DFT results

Within ωB97X-D3(BJ), gas-phase ligand exchange between ReF6 and SiH2Cl2 to form ReClF5 and SiH2ClF is found to have a reacting Re-F bond length in reactant 1 of 1.82 angstrom, a Mayer bond order of the reacting Re-F bond in the first reactant of 1.07, a Hirshfeld stockholder charge of the first reactant's rhenium atom of 0.92 e, a length of the reacting Si–Cl bond in the second reactant of 2.04 angstrom, a Mayer bond order of the reacting Si-Cl bond in the second reactant of 1.18 and a q(Si) (Hirshfeld, second reactant) of 0.35 e.